DFT results

Formula  Space group  Functional  Remark  Speed of sound (longitudinal) [km/s]  Transverse acoustic velocity [km/s]  Mean sound velocity v_m [km/s]  Debye temperature (Θ_D) [K]  Amorphous limit of the lattice thermal conductivity [W/mK]
BaCa₂IrO₅  Immm, orthorhombic  DFT (r2SCAN)  metallic, and in good metals electrons carry most of the heat  6.01  3.35  3.73  462  1.2